First-principles data

non-crystalline In-Ga oxide of metal composition In:Ga = 2:1, In atom (bonded to 6 O; 3.39 Å from the defect) at an O vacancy (charge +2; the missing O was bonded to 2 In and 1 Ga; nearest metals Ga at 2.0 Å, In at 2.0 Å, In at 2.5 Å, In at 3.4 Å and In at 3.4 Å) / LAK on r2SCAN geometries (remark: such values missed their lab check, which had only other elements; a learned potential made the glass) / quadrupole coupling C_Q of ¹¹⁵In: 85 MHz
amorphous In-Ga-Zn oxide (In:Ga:Zn = 3:2:1), In atom (bonded to 5 O at 2.05 to 2.24 Å), defect-free, quenched sample 4 / LAK on r2SCAN geometries (remark: such values missed their lab check, which had only other elements; a learned potential made the glass) / quadrupole coupling C_Q of ¹¹⁵In: 274 MHz
amorphous In2O3, In atom (bonded to 7 O; to 6 O without the defect; 2.59 Å from the defect) at interstitial H (charge -1; as a hydroxyl; nearest metals In at 2.6 Å, In at 2.7 Å, In at 2.7 Å, In at 2.9 Å and In at 2.9 Å) / HSE06 on r2SCAN geometries (remark: such values missed their lab check, which had only other elements; a learned potential made the glass; metals trap two of the electrons, and in HSE06 such forms are almost never as stable as charge +1; includes a lasting rearrangement of the glass) / quadrupole coupling C_Q of ¹¹⁵In: 193 MHz
amorphous oxide with a metal composition of In:Ga:Zn = 2:1:3, In atom (bonded to 5 O; 3.66 Å from the defect) at interstitial H (charge -1; as H on metal; nearest metals Zn at 1.6 Å, Zn at 1.7 Å, Ga at 2.5 Å, Zn at 2.5 Å and Ga at 3.0 Å) / LAK on r2SCAN geometries (remark: such values missed their lab check, which had only other elements; a learned potential made the glass; usually not the lowest form at this charge) / quadrupole coupling C_Q of ¹¹⁵In: 203 MHz
amorphous In-Zn oxide (In:Zn = 1:5), In atom (bonded to 4 O; to 5 O without the defect; 2.63 Å from the defect) at an O vacancy (charge 0; the missing O was bonded to 1 In and 3 Zn; nearest metals Zn at 1.3 Å, Zn at 1.5 Å, Zn at 2.1 Å, In at 2.6 Å and In at 3.4 Å) / r²SCAN (remark: such values missed their lab check, which had only other elements; a learned potential made the glass; includes a lasting rearrangement of the glass; the sign means little, as η is near 1) / quadrupole coupling C_Q of ¹¹⁵In: -250 MHz / field-gradient asymmetry η: 0.94
non-crystalline In-Zn oxide of metal composition In:Zn = 5:1, In atom (bonded to 4 O; 2.97 Å from the defect) at an O vacancy (charge +2; the missing O was bonded to 3 In; nearest metals In at 1.9 Å, In at 2.1 Å, In at 3.0 Å, In at 3.6 Å and In at 3.7 Å) / r²SCAN (remark: such values missed their lab check, which had only other elements; a learned potential made the glass; includes a lasting rearrangement of the glass) / quadrupole coupling C_Q of ¹¹⁵In: -184 MHz / field-gradient asymmetry η: 0.85
amorphous In-Ga oxide (In:Ga = 1:2), In atom (bonded to 6 O; 3.01 Å from the defect) at interstitial H (charge +1; as a hydroxyl; nearest metals Ga at 2.4 Å, In at 2.8 Å, Ga at 2.8 Å, In at 3.0 Å and Ga at 3.1 Å) / LAK on r2SCAN geometries (remark: such values missed their lab check, which had only other elements; a learned potential made the glass) / quadrupole coupling C_Q of ¹¹⁵In: -338 MHz
amorphous In-Zn oxide (In:Zn = 2:1), In atom (neighbours O at 2.17, 2.18, 2.20, 2.24 and 2.27 Å; H at 1.84 Å; nearest metal In at 3.22 Å; 1.84 Å from the defect) at interstitial H (charge -1; as H on metal; nearest metals In at 1.8 Å, In at 2.0 Å, Zn at 2.9 Å, Zn at 3.1 Å and In at 3.4 Å) / r²SCAN (remark: such values missed their lab check, which had only other elements; a learned potential made the glass; usually not the lowest form at this charge) / quadrupole coupling C_Q of ¹¹⁵In: 153 MHz / field-gradient asymmetry η: 0.78
amorphous oxide with a metal composition of In:Ga:Zn = 2:2:1, In atom (bonded to 6 O; 2.77 Å from the defect) at interstitial H (charge -1; as a hydroxyl; nearest metals In at 2.6 Å, Ga at 2.7 Å, In at 2.8 Å, Ga at 2.8 Å and In at 2.8 Å) / r²SCAN (remark: such values missed their lab check, which had only other elements; a learned potential made the glass; metals trap two of the electrons, and in HSE06 such forms are almost never as stable as charge +1; includes a lasting rearrangement of the glass) / quadrupole coupling C_Q of ¹¹⁵In: -115 MHz / field-gradient asymmetry η: 0.74
non-crystalline In-Zn oxide of metal composition In:Zn = 1:3, In atom (bonded to 6 O; 2.66 Å from the defect) at an O vacancy holding one H (charge -1; as H on metal; the missing O was bonded to 1 In and 3 Zn; nearest metals Zn at 1.3 Å, In at 2.0 Å, Zn at 2.1 Å, Zn at 2.3 Å and Zn at 3.1 Å) / LAK on r2SCAN geometries (remark: such values missed their lab check, which had only other elements; a learned potential made the glass; it may ionize in a larger cell; metals trap two of the electrons, and in HSE06 such forms are almost never as stable as charge +1) / quadrupole coupling C_Q of ¹¹⁵In: -246 MHz
non-crystalline In-Ga oxide of metal composition In:Ga = 3:1, In atom (bonded to 6 O; 2.73 Å from the defect) at interstitial H (charge +1; as a hydroxyl; nearest metals Ga at 2.2 Å, In at 2.6 Å, In at 2.6 Å, In at 2.7 Å and In at 2.7 Å) / r²SCAN (remark: such values missed their lab check, which had only other elements; a learned potential made the glass) / quadrupole coupling C_Q of ¹¹⁵In: -148 MHz / field-gradient asymmetry η: 0.21
amorphous oxide with a metal composition of In:Ga:Zn = 1:1:2, In atom (bonded to 5 O; to 6 O without the defect; 2.67 Å from the defect) at an O vacancy (charge 0; the missing O was bonded to 2 In, 1 Ga and 1 Zn; nearest metals Ga at 1.6 Å, In at 1.9 Å, Zn at 2.3 Å, In at 2.7 Å and Ga at 3.0 Å) / LAK on r2SCAN geometries (remark: such values missed their lab check, which had only other elements; a learned potential made the glass; includes a lasting rearrangement of the glass) / quadrupole coupling C_Q of ¹¹⁵In: 360 MHz